DFT results

CeCuOTe (space group P4/nmm), (100) surface, 4.0 Å film by DFT (PBEsol) -> spin polarisation near the Fermi level 99.45 %, max. atomic spin moment m$_s$ 0.839 μ_B
monoclinic Pd$_{14}$PtAu$_{18}$ (space group C2/m, No. 12) by GAM -> N(E) within ~0.4 eV of E$_F$ 0.623 states/eV per atom
ScPt5P (space group P4/mmm), neutral Sc-on-Pt antisite (11-fold site), 28-atom cell by DFT (PBEsol) -> N(E) within ~0.4 eV of E$_F$ 0.310 states/eV per atom
tetragonal FeCo$_2$Pt (100) surface (space group I$\bar{4}$m2, No. 119), 5.4 Å film by HISS -> total magnetic moment per atom 1.9 μB/atom
orthorhombic Ta$_2$RuCo$_5$ (space group Cmmm, No. 65), substitutional Pd impurity at the Ru site, 1 in 4 by DFT (r2SCAN) -> lattice constant a 7.322 Å, b 7.305 Å, lattice constant c 3.654 Å, average distance from the dopant site to its 12 nearest neighbors 2.615 Å, relative change in mean atomic volume 0.180 %
ZnIn6SiN8 (space group P-42m), Sn substituting for Si, 1 in 4 by hybrid DFT (HSE06) -> calculated widest DOS gap near the Fermi level E$_F$ 0.817 eV, calculated occupied-unoccupied gap 0.817 eV
hexagonal V$_4$SnC$_2$Se (11$\bar{2}$0) surface (space group P$\bar{6}$m2, No. 187), 7.7 Å film by HISS (remark: doubtful: it includes the strain energy of another functional's geometry) -> surface formation energy 1.8 J/m^2
cubic V$_3$Te (space group Pm$\bar{3}$n, No. 223) by DFT (r2SCAN) -> B$_0$ 191 GPa
YAgS2 (space group P-421m), (001) surface, 16.3 Å film by r²SCAN+SOC -> surface formation energy 0.6 J/m^2
cubic RhCoAl$_2$ (space group Fm$\bar{3}$m, No. 225) by SevenNet-l3i5 (machine-learned potential) -> v$_L$ (polycrystal) 6.472 km/s, isotropic aggregate V$_S$ 3.076 km/s, Debye temperature (elastic) 441.2 K
rhombohedral NaScTi$_2$O$_6$ (space group R3, No. 146) by MACE-MPA-0 (machine-learned potential) -> V/N 11 Å3/atom
trigonal ordered Ba$_{0.5}$Sr$_{0.5}$AgP (space group P$\bar{3}$m1, No. 164), substitutional S impurity at the P site, 1 in 8 by r²SCAN+rVV10 -> calculated widest DOS gap near the Fermi level E$_F$ 0.324 eV, calculated occupied-unoccupied gap 0.000 eV
triclinic Mg$_3$Ti$_5$BiO$_{15}$ (space group P1, No. 1), middle pair by r²SCAN+D3(BJ) (remark: doubtful: it includes the strain energy of another functional's geometry) -> pair association energy (negative favors association) -0.323 eV
rhombohedral ordered Sn$_{0.5}$Ge$_{0.5}$Se$_{0.5}$Te$_{0.5}$ (space group R3m, No. 160), neutral Te-on-Se antisite defect, 28-atom cell, from the pure elements by DFT (r2SCAN) -> defect formation energy 0.4 eV
tetragonal Ni$_6$Sb (space group P4/mmm, No. 123) by DFT (PBEsol) -> N(E) within ~0.4 eV of E$_F$ 1.358 states/eV per atom, spin polarisation near the Fermi level -30.83 %, max. atomic spin moment m$_s$ 0.561 μ_B
Ti2WPd3Ge3 (space group Amm2), neutral Pd vacancy (site 1 of 2), 36-atom cell by r²SCAN+SOC -> N(E) within ~0.4 eV of E$_F$ 0.689 states/eV per atom